Geᵢ migration in ZrC in Fm3̄m, no. 225 was studied in PBEsol on r2SCAN geometries (remark: not checked against measurements), where its Em (3D) equals 3.30 eV, its formation energy of the highest transition state for Ge migration, referenced to bulk Ge equals 8.55 eV, its ΔE (true interstitial − most stable form, on a host atom's site) equals 1.53 eV and its interstitial migration energy Em along a path that never takes a substitutional site equals 1.77 eV.
Within LAK on r2SCAN geometries, an H atom (neighbours Ga at 1.52 Å (which has 3 O); nearest O at 2.26 and 2.76 Å) at interstitial H (charge -1; as H on metal; nearest metals Ga at 1.5 Å, Ga at 2.6 Å, Zn at 2.9 Å, Zn at 3.0 Å and Ga at 3.1 Å) in amorphous Ga-Zn oxide (Ga:Zn = 1:2) (remark: such values missed their lab check, which had only other elements; a learned potential made the glass; usually not the lowest form at this charge; includes a lasting rearrangement of the glass) is found to have a quadrupolar coupling C_Q(²H) of 0.085 MHz and an EFG asymmetry parameter η of 0.09.
Within r2SCAN, vanadium-site Pt in AlV₂C in P6₃/mmc, no. 194 (remark: not checked against measurements) is found to have a Pt impurity formation energy, referenced to bulk Pt and bulk V of 1.76 eV.
Within PBEsol, a single Ni atom adsorbed at a close-packed step of Ir(100) (remark: the same calculation in r2SCAN+rVV10 missed its lab check on metal adatoms; functionals disagree on its spin) is found to have an adatom binding energy at the foot of the step, relative to the free atom (negative if bound) of -5.780 eV.
The removal of one surface atom as YF3(g) on fluorinated bixbyite Y2O3(111), with 3.1 bridging F per nm², after adsorbing 2.1 HF per nm² (1.94 nm² cell) was studied in rev-vdW-DF2//r2SCAN+rVV10 (remark: not checked against measurements; an upper bound), where its E_removal (easiest site found, any ligands from the surface) equals 7.27 eV.
Within r2SCAN, Cᵢ migration in NbSi₂ in P6₂22, no. 180 (remark: not checked against measurements; by separate channels that join only at a higher energy) is found to have a migration energy Em within the (001) plane excluding ZPE of 1.10 eV and a ZPE-corrected diffusion barrier in the (001) plane of 1.09 eV.
The Cu–Al complex (Cuᵢ–Al_{Hf}) in m-HfO₂ (charge +3, spin 1/2, about C1 symmetry, nucleus: Hf with 7 O at 2.01 to 2.31 Å, 2.14 Å from the atom with the most spin) was studied in DD-PBE0 on HSE06 geometries (remark: the isotropic part lacks core polarization), where its isotropic hyperfine coupling constant of ¹⁷⁷Hf equals -19.7 MHz and its ¹⁷⁷Hf anisotropic hyperfine parameter b (A∥ = a + 2b) equals -0.73 MHz.
Within HSE06, Si-site Li in Si₂CN₄ in Aea2, no. 41 (remark: the host's gap may be too narrow) is found to have a trap level Et − Ev (-/3-) of 2.56 eV and a trap depth Ec − Et (-/3-) of 3.22 eV.
an O vacancy near the interface of GeO2 on Ge(001) (2.1 Å into the amorphous GeO2 from interface 1, total charge 0, reaction: Ge-Ge + HF → Ge-F + H-Ge) was studied in HSE06 (remark: one path at one site in one model; the reactants have a lower arrangement; not checked against measurements), where its initial-state energy, EIS, with the lone neutral site and HF in the gas phase as the energy zero equals -0.04 eV.
Within r2SCAN molecular dynamics, the recoil ejection of F from the surface of AlN(0001) with 0.75 ML F (three per four top-layer Al atoms) (kick along the outward normal to the F atom, which has 2 F-Al bonds to the surface and lies 0.49 Å below the highest atom, 1.00 nm² cell at 0 K, one trajectory after a recoil of 8.005 eV) (remark: the fragment may still share charge with the slab where its flight was stopped) is found to have a potential energy change at 6.11 fs of 1.08 eV, a potential energy change at 12.93 fs of 2.74 eV, a potential energy change at 19.49 fs of 3.90 eV, a potential energy change at 28.68 fs of 4.96 eV, a potential energy change at 39.5 fs of 5.65 eV and a potential energy change at 49.66 fs of 5.98 eV.
Within r2SCAN, an O atom (bonded to 2 In and 2 Zn; 3.33 Å from the defect) at an O vacancy (charge 0; the missing O was bonded to 4 Zn; nearest metals Zn at 1.6 Å, Zn at 1.6 Å, Zn at 1.7 Å, Zn at 2.1 Å and Ga at 3.5 Å) in a-InGaZnO (In:Ga:Zn = 5:1:6) (remark: such values missed their lab check; a learned potential made the glass) is found to have a ¹⁷O quadrupolar coupling constant C_Q of -1.96 MHz and an EFG asymmetry parameter η of 0.44.
Within ωB97M-V/SMD//B3LYP-D4 with no outer waters, [Ce(C₅H₇O₂)(OH)(H₂O)₆]2+ (solvent: water) (tricapped trigonal prismatic, singlet, ligand bound by 2 carbonyl O; ligand, in any protonation state: acetylacetonate) is found to have a net atomic charge of cerium from intrinsic atomic orbitals of 1.36 e, an intrinsic atomic orbital charge on the acetylacetonate ligand of -0.20 e, an IAO group charge averaged over the water ligands of 0.18 e, a hydroxo ligand charge q(OH) from IAO population analysis of -0.25 e and an intrinsic atomic orbital (IAO) charge of the most positive hydrogen of 0.430 e.
F⁻-induced Si–N bond scission in Si(NH₂)₂(OH)-NHSiH₃ (a cluster representing silicon nitride) in water (2 further explicit waters, etchant at 1 mol/L, associative path) was studied in LC-ωPBE-D3(BJ)/SMD//B3LYP-D4 (remark: this method missed its lab check), where its ΔG(separated reactants → reactant complex) at 25 °C equals 15.9 kJ mol⁻¹, its Gibbs free energy of the first transition state (Si-F bond formation) relative to the separated reactants at 25 °C equals 56.6 kJ mol⁻¹, its G_rel of the 1st intermediate (adduct, T = 25 °C, referenced to separated reactants) equals 29.8 kJ mol⁻¹, its Gibbs energy ΔG of transition state 2 (transfer of hydrogen) relative to the infinitely separated reactants at 25 °C equals 64.9 kJ mol⁻¹, its Gibbs free energy of the second intermediate (adduct) relative to the separated reactants at 25 °C equals 67.6 kJ mol⁻¹ and its G(product complex) − G(separated reactants) at 25 °C equals 11.2 kJ mol⁻¹.
Within rev-vdW-DF2, Pd in place of one Si atom 2.3 Å below the Mo/Si-terminated tetragonal MoSi2(110) surface is found to have a Δz of Pd from the topmost clean-surface atoms (positive outward) of -2.15 Å, a shift of Pd from its lattice site of 0.14 Å, a shortest Pd–Si distance of 2.44 Å, a shortest Pd–Mo distance of 2.70 Å, a Pd Bader charge of -0.73 e and a maximum host-atom displacement of 0.22 Å.
gaseous Ni(OH)(hfac) (name: (hexafluoroacetylacetonato)(hydroxo)nickel) was studied in ωB97M-V//ωB97X-D3(BJ), where its weight of Ni-centered 3d orbitals in the relaxed anion's excess-electron orbital equals 79 %, its weight of Ni-centered 4s orbitals in the relaxed anion's excess-electron orbital equals 16 % and its rms radius of the added electron's orbital at the anion equilibrium geometry equals 1.1 Å.
Within r2SCAN, Ti₅Si₃ in P6₃/mcm, no. 193 (Mn5Si3-type structure, in shear on (01-10) along [0001], other stresses relaxed) is found to have a Ti-Si bond length (most elongated bond of this type) under a shear strain of 28% of 3.337 Å.
Within r2SCAN, Ar bound to the Ta vacancy in TaN in P6̄m2, no. 187 (Ar next to 6 N and 8 Ta) is found to have a Bader charge on Ar of -0.14 e and a QTAIM atomic basin volume of Ar of 13.7 Å³.
Within DD-r2SCAN, the F–Sc complex (Fᵢ–Sc_{Ga}) in alpha-GaN (net spin 0 μB at charge +1 and 1 μB at charge 0) (remark: the same atoms are lower as another defect; one charge is never the lowest (negative U)) is found to have a mass-weighted lattice relaxation ΔQ between the +1 and 0 charge states of 6.10 amu^½ Å and a largest atom displacement on changing charge state, +1/0 of 1.22 Å.
Within DD-r2SCAN, the vacancy–Sn complex (V_{As}–Sn_{Ga}) in ZB GaAs (in its lowest form at each charge) is found to have a defect relaxation volume for q = 0 of -7.4 Å³, a minimum dE_f/dε over defect orientations for biaxial tensile strain in the (001) plane, charge state 0 of -22 meV/%, a max. slope of formation energy vs. (001) biaxial tensile strain across orientational variants of the defect, charge 0 of 163 meV/%, a strain sensitivity of the defect formation energy under [110] uniaxial tensile stress, signed minimum over orientations (q = 0) of -25 meV/% and a dE_f/dε for uniaxial stress ∥ [110] (ε > 0 in tension, q = 0, max. over orientations) of 128 meV/%.
a single Sb adatom on Si(111), with one Cl on each top Si atom was studied in rev-vdW-DF2 (remark: the same calculation in r2SCAN+rVV10 missed its lab check on barriers; a barrier under about 0.01 eV isn't resolved; the adatom is metastable, as it's lower once it enters or rearranges the surface), where its hopping barrier along the easiest diffusion direction equals 0.008 eV.
Within G0W0@ωB97X-D3(BJ)//ωB97X-D3(BJ), gaseous Te(OEt)2 (name: diethoxotellurium) (remark: not checked against measurements) is found to have an electron binding energy of occupied level 8, numbered downward from the highest with degenerate levels taken together of 15.2 eV, an electron binding energy of occupied level 9, numbered downward from the highest with degenerate levels taken together of 15.9 eV, an electron binding energy of occupied level 10, numbered downward from the highest with degenerate levels taken together of 15.9 eV, an electron binding energy of occupied level 11, numbered downward from the highest with degenerate levels taken together of 16.5 eV, an electron binding energy of occupied level 12, numbered downward from the highest with degenerate levels taken together of 19.1 eV and an electron binding energy of occupied level 13, numbered downward from the highest with degenerate levels taken together of 20.2 eV.
Within rev-vdW-DF2, the sublimation 1/2 Ga2(C4H7O3)2(Me)4(s) → GaC6H13O3(g) (C4H7O3 has SMILES COC(=O)C(C)[O-]) (molecular crystal, space group P21, 2 formula units per primitive cell) (remark: this method missed its lab check on differences between like compounds) is found to have a zero-point energy change on sublimation of -4.8 kJ mol⁻¹.
Within harmonic transition-state theory on optB88-vdW//rev-vdW-DF2, MoO₂NBr* → MoO₂Br* + N* on the Mo/N-terminated β-Mo₂N(001) surface (remark: the same calculation in rev-vdW-DF2 missed its lab check on barriers) is found to have a log₁₀ of the forward rate constant kf (s⁻¹) at 200 °C of 3.7, a log₁₀ of the forward rate constant kf (s⁻¹) at 300 °C of 5.4, a log₁₀ of the forward rate constant kf (s⁻¹) at 400 °C of 6.5 and a base-10 logarithm of the per-site reverse rate constant in s⁻¹ at 300 °C and unit coverages of 2.8.
Ge in P63/mmc (hexagonal-diamond structure, in tension along [10-10], other stresses relaxed) was studied in PBEsol, where its true stress at 22.5% elongation equals 11.3 GPa.
Within r2SCAN+rVV10, a single W adatom at an A step (with a square microfacet) of Ag(111) (remark: this method missed its lab check on metal adatoms; the adatom is metastable, as it's lower once it enters or rearranges the surface) is found to have an adatom binding energy at the foot of the step, relative to the free atom (negative if bound) of -3.277 eV.
the reaction SiH2Br2* → SiH2Br* + Br* on Mo(321) was studied in optB88-vdW//rev-vdW-DF2 (remark: the same calculation in rev-vdW-DF2 missed its lab check; it probably has a faster way to split; the saddle is mainly another motion than the bond's breaking; further bonds break past the saddle), where its ETS − EIS, with the adsorbed reactant as initial state equals 0.01 eV and its transition-state energy referenced to the vapor-phase reactant equals -1.04 eV.
the gas-phase protolysis SiH(N(CH3)2)3 + N2H4 → SiH(N(CH3)2)2(NHNH2) + HN(CH3)2 was studied in PW6B95-D3(BJ)//ωB97X-D3(BJ), where its enthalpy of reaction at 298 K equals -0.1 kJ mol⁻¹.
gaseous SbCl3(py) (name: trichloro(pyridine)antimony) was studied in G0W0@ωB97X-D3(BJ)//ωB97X-D3(BJ) (remark: not checked against measurements), where its electron binding energy of occupied level 2, numbered downward from the highest with degenerate levels taken together equals 10.4 eV, its electron binding energy of occupied level 3, numbered downward from the highest with degenerate levels taken together equals 10.7 eV, its electron binding energy of occupied level 4, numbered downward from the highest with degenerate levels taken together equals 11.0 eV, its electron binding energy of occupied level 5, numbered downward from the highest with degenerate levels taken together equals 11.1 eV, its electron binding energy of occupied level 6, numbered downward from the highest with degenerate levels taken together equals 11.2 eV and its electron binding energy of occupied level 7, numbered downward from the highest with degenerate levels taken together equals 11.7 eV.
Within HSE06 on r2SCAN geometries, a Ga atom (bonded to 4 O at 1.80 to 1.89 Å) in amorphous GaZnO_x (Ga/Zn = 1/1) (defect-free, quenched sample 6) (remark: such values missed their lab check; a learned potential made the glass) is found to have a ⁷¹Ga QCC (C_Q) of 9.5 MHz.
Within PBEsol ΔSCF on r2SCAN+rVV10 geometries, a surface Ti atom (bonded to 8 Si, and to I of the adsorbate; level with the adsorbate-free surface's top heavy atom; one of 2 alike) beside intact adsorbed TiI4 on bare C54-TiSi2(001) (coverage 0.64 per nm²) (remark: its lab check passed, but had no case like this; the thin slab distorts; the surface is metastable, as it has a lower form; partly dissociated, with a bond stretched by over 18%) is found to have a titanium 2p3/2 core-electron binding energy shift (ΔCEBE) from the same level in the substrate of 0.58 eV.
initially bare anatase TiO2(001), after replacing 3.1 O per nm² by 2 Cl each (1.28 nm² cell) was studied in r2SCAN+rVV10 (remark: a rebuilt layer, which a real surface needn't reach; the starting surface has a lower form), where its Bader charge state (average net charge) of newly added Cl attached to 1 Ti equals -0.55 e and its ⟨d(Cl–Ti)⟩ for added Cl bonded to 1 Ti equals 2.236 Å.
Within HSE06, O-site B in tetragonal ZrO₂ (with the pure elements as reservoirs) (remark: an unsure finite-size correction; not checked against measurements) is found to have a defect formation energy at mid-gap of -0.20 eV.